1. Be2LiSiGe in #129, -0.5% biaxial strain in the (001) plane: GGA-PBEsol (remark: doubtful) density of states within about 0.2 eV of the Fermi level 0.201 states/eV per atom
2. RhAl4 in I4/m, on the lattice of CoAl4: GGA-PBE density of states within about 0.2 eV of the Fermi level 0.313 states/eV per atom
3. ordered Mn3Ge0.5Si0.5 in #123, on the lattice of Ru6GeSi: GGA-PBE density of states within about 0.2 eV of the Fermi level 0.908 states/eV per atom, spin polarisation near the Fermi level -38.28 %, largest spin moment on one atom 3.036 μB
4. ordered W0.5Mo0.5PBr in #187: PW91 density of states within about 0.2 eV of the Fermi level 0.914 states/eV per atom
5. ZrTi2Zn2Sn2 in Fmmm: LDA density of states within about 0.2 eV of the Fermi level 0.695 states/eV per atom
6. CaF2-type nickel disilicide, +3.6% uniaxial strain along [001], other dimensions held: r²SCAN density of states within about 0.2 eV of the Fermi level 0.280 states/eV per atom, mean Fermi velocity 7.380 10⁵ m/s
7. AuCu3Sn4 in P2/m: GGA-PBEsol density of states within about 0.2 eV of the Fermi level 0.320 states/eV per atom
8. Ag5NBr2 in #166: GGA-PBE density of states within about 0.2 eV of the Fermi level 0.222 states/eV per atom
9. Ta2Si3C5 in #156, +1.5% uniaxial strain along [0001]: WC density of states within about 0.2 eV of the Fermi level 0.240 states/eV per atom
10. ordered Hf0.5Ti0.5N in #59: GGA-PBE density of states within about 0.2 eV of the Fermi level 0.318 states/eV per atom, shear modulus (Hill average) 144.6 GPa, Young's modulus (Hill average) 365.5 GPa, Poisson's ratio (Hill average) 0.264, longitudinal speed of sound in a polycrystal 6.765 km/s, transverse speed of sound in a polycrystal 3.833 km/s
11. VMnBa2O6 in #25, -3% biaxial strain in the (001) plane: GGA-PBEsol density of states within about 0.2 eV of the Fermi level 0.234 states/eV per atom, spin polarisation near the Fermi level -18.78 %, largest spin moment on one atom 2.567 μB, mean in-plane stress, positive in tension -9.707 GPa
12. Ni2Pt4Ge2Si in #38, -1% biaxial strain in the (001) plane: GGA-PBE density of states within about 0.2 eV of the Fermi level 0.234 states/eV per atom
13. NiPtCo2 in #65: GGA-PBEsol density of states within about 0.2 eV of the Fermi level 1.110 states/eV per atom, mean Fermi velocity 3.195 10⁵ m/s, spin polarisation near the Fermi level -67.41 %, largest spin moment on one atom 1.690 μB
14. Ru2VTa in #123: r²SCAN density of states within about 0.2 eV of the Fermi level 0.854 states/eV per atom, mean Fermi velocity 3.770 10⁵ m/s
15. VHfN2 in #123, -3.6% uniaxial strain along [100]: LDA (remark: not the ground state) density of states within about 0.2 eV of the Fermi level 0.783 states/eV per atom, mean Fermi velocity 4.152 10⁵ m/s, largest spin moment on one atom 0.001 μB
16. Mo3TiN4 in #187, +1% biaxial strain in the (11-20) plane: GGA-PBE density of states within about 0.2 eV of the Fermi level 0.456 states/eV per atom, energy relative to the unstrained cell 4.158 meV/atom, mean in-plane stress, positive in tension 6.845 GPa
17. CaSrTa2O6 in P4/mmm: GGA-PBE density of states within about 0.2 eV of the Fermi level 0.240 states/eV per atom
18. Cu2CdSnO4 in P-3m1: LAK (remark: doubtful: the average over energy may be far from the value at the Fermi level itself, and can even change the other way) density of states within about 0.2 eV of the Fermi level 0.548 states/eV per atom
19. B1 lanthanum monosulfide: GGA-PBEsol density of states within about 0.2 eV of the Fermi level 0.586 states/eV per atom, mean Fermi velocity 6.800 10⁵ m/s
20. tantalum carbide in #194, started as NiAs type: r²SCAN density of states within about 0.2 eV of the Fermi level 0.354 states/eV per atom, energy relative to the rocksalt structure 341.1 meV/atom
21. ZrWN2 in P4/mmm: LAK density of states within about 0.2 eV of the Fermi level 0.482 states/eV per atom, mean Fermi velocity 6.222 10⁵ m/s
22. GeSi3C4 in Pmm2, -3% biaxial strain in the (001) plane, other dimensions held: LDA density of states within about 0.2 eV of the Fermi level 0.194 states/eV per atom, energy relative to the unstrained cell 26.96 meV/atom, mean in-plane stress, positive in tension -13.91 GPa
23. FeMnW2 in #123: GGA-PBE density of states within about 0.2 eV of the Fermi level 1.099 states/eV per atom, spin polarisation near the Fermi level 41.80 %, largest spin moment on one atom 1.837 μB
24. PbZnAg4Li2 in #166, -3.6% biaxial strain in the (0001) plane, other dimensions held: RPBE+D3+SOC density of states within about 0.2 eV of the Fermi level 0.270 states/eV per atom
25. Pt3S4Se2 in #164: PBE+D3(BJ) (remark: doubtful) density of states within about 0.2 eV of the Fermi level 0.151 states/eV per atom
26. PtNiCu2Al4 in Pmmm: GGA-PBE density of states within about 0.2 eV of the Fermi level 0.237 states/eV per atom
27. platinum dialuminide in #123: LDA density of states within about 0.2 eV of the Fermi level 0.417 states/eV per atom
28. Si5C in #119, +2% uniaxial strain along [001]: r²SCAN density of states within about 0.2 eV of the Fermi level 0.036 states/eV per atom
29. AuCd3 in Pm-3m: GGA-PBEsol density of states within about 0.2 eV of the Fermi level 0.289 states/eV per atom
30. B2 NiBe, -0.8% biaxial strain in the (001) plane: GGA-PBEsol density of states within about 0.2 eV of the Fermi level 0.451 states/eV per atom, mean Fermi velocity 4.793 10⁵ m/s, energy relative to the unstrained cell 0.249 meV/atom, mean in-plane stress, positive in tension -1.022 GPa
31. CaLuAl4Ge4 in P2/m: PW91 density of states within about 0.2 eV of the Fermi level 0.203 states/eV per atom
32. Ni4GeSi3 in R3, +3% biaxial strain in the (10-10) plane: LDA density of states within about 0.2 eV of the Fermi level 0.398 states/eV per atom